First-principles data

When La2Rh3Ni (R-3m) is calculated with HSE06 hybrid DFT, the density of states within about 0.4 eV of the Fermi level is 0.454 states/eV per atom.

When CrNi5 (Cmmm) is calculated with DFT (PBEsol), the density of states within about 0.4 eV of the Fermi level is 1.489 states/eV per atom, the spin polarisation near the Fermi level is 20.17 % and the largest spin moment on one atom is 1.126 μB.

When LaZrBi (P4/nmm) is calculated with WC, the density of states within about 0.4 eV of the Fermi level is 1.028 states/eV per atom.

We ran r²SCAN+SOC on ZrAgGa (Amm2) and found that its density of states within about 0.4 eV of the Fermi level is 0.572 states/eV per atom.

When LiCa4P3N6 (Im-3m) (fixed LiCa4B3N6 cell) is calculated with HSE06 hybrid DFT, the density of states within about 0.4 eV of the Fermi level is 0.228 states/eV per atom.

We ran DFT-LDA on LuOs2Si2 (I4/mmm) and found that its density of states within about 0.4 eV of the Fermi level is 0.571 states/eV per atom.

When V4Fe5CoAl2 (I4/mmm) is calculated with r2SCAN meta-GGA (remark: doubtful), the density of states within about 0.4 eV of the Fermi level is 0.549 states/eV per atom, the spin polarisation near the Fermi level is 45.85 %, the highest zone-centre vibration of the computed cell is 393.1 cm⁻¹, the largest spin moment on one atom is 1.633 μB and the energy of mixing from V2Fe3Al and V2Co3Al in the P4/mmm structure is 4.239 meV/atom.

When NbWRu6Si4 (I4/mmm) (ε = +1% along [001], all other strain components zero) is calculated with DFT (PBEsol), the density of states within about 0.4 eV of the Fermi level is 0.526 states/eV per atom, the energy relative to the unstrained cell is 1.886 meV/atom and the uniaxial stress, positive in tension is 4.203 GPa.

We ran r2SCAN meta-GGA on Ni2PtAu9 (C2/m) (remark: doubtful: the cells may be in different spin or electronic states, so their differences needn't come from the stated change) and found that its density of states within about 0.4 eV of the Fermi level is 0.508 states/eV per atom, its highest zone-centre vibration of the computed cell is 194.2 cm⁻¹ and its energy of mixing from PtAu3 and NiAu3 in the R-3m structure is -8.218 meV/atom.

When Ga3N2As (P3m1) (-2% biaxial strain parallel to (10-10)) is calculated with mBEEF, the density of states within about 0.4 eV of the Fermi level is 0.070 states/eV per atom.

We ran HISS on SnGe4Pb7 (P3m1) and found that its density of states within about 0.4 eV of the Fermi level is 0.451 states/eV per atom.

When SrCaPt2Ga (C2) is calculated with DFT-LDA, the density of states within about 0.4 eV of the Fermi level is 0.427 states/eV per atom.

When ordered Mo0.5W0.5NbS2Se2 (Pmm2) is calculated with r2SCAN meta-GGA, the density of states within about 0.4 eV of the Fermi level is 0.439 states/eV per atom.

We ran DFT (PBEsol) on BaSrMg2Ge2 (P4mm) and found that its density of states within about 0.4 eV of the Fermi level is 0.164 states/eV per atom and its highest zone-centre vibration of the computed cell is 271.2 cm⁻¹.

When Y4PbGe7 (Cm) is calculated with optB88-vdW (remark: doubtful), the density of states within about 0.4 eV of the Fermi level is 0.444 states/eV per atom.

When Y3PdAg2 (C2/m) is calculated with TM, the density of states within about 0.4 eV of the Fermi level is 0.735 states/eV per atom.

We ran DFT (PBEsol) on Ir2AsPO8 (Imm2) and found that its density of states within about 0.4 eV of the Fermi level is 0.370 states/eV per atom, its spin polarisation near the Fermi level is -9.93 % and its largest spin moment on one atom is 0.206 μB.

We ran r2SCAN meta-GGA on CoCd2O3 (Cc) (remark: not the ground state) and found that its density of states within about 0.4 eV of the Fermi level is 0.373 states/eV per atom, its spin polarisation near the Fermi level is -91.48 % and its largest spin moment on one atom is 2.550 μB.

When W5MoN6 (P3m1) is calculated with DFT-LDA, the density of states within about 0.4 eV of the Fermi level is 0.650 states/eV per atom.

When ordered BaPdTe0.75Se0.25 (Imm2) (+1% biaxial strain parallel to (010)) is calculated with DFT (PBEsol), the density of states within about 0.4 eV of the Fermi level is 0.119 states/eV per atom, the energy relative to the unstrained cell is 2.453 meV/atom and the mean in-plane stress, positive in tension is 1.457 GPa.

When Mg6Ga3Si2Ge (C2) (-2.4% biaxial strain parallel to (001)) is calculated with DFT (PBEsol), the density of states within about 0.4 eV of the Fermi level is 0.221 states/eV per atom, the energy relative to the unstrained cell is 9.748 meV/atom and the mean in-plane stress, positive in tension is -3.409 GPa.

We ran optB88-vdW on FeRuPt2 (P4/mmm) and found that its density of states within about 0.4 eV of the Fermi level is 1.176 states/eV per atom, its spin polarisation near the Fermi level is 1.08 % and its largest spin moment on one atom is 2.795 μB.

When Si2GeC (C2/m) is calculated with DFT (PBEsol), the density of states within about 0.4 eV of the Fermi level is 0.162 states/eV per atom, the highest zone-centre vibration of the computed cell is 728.2 cm⁻¹ and the energy of mixing from SiGe and SiC in the C2/m structure is 112.5 meV/atom.

When ordered Hf3Te0.5Se1.5 (Amm2) is calculated with r²SCAN+rVV10, the density of states within about 0.4 eV of the Fermi level is 0.354 states/eV per atom.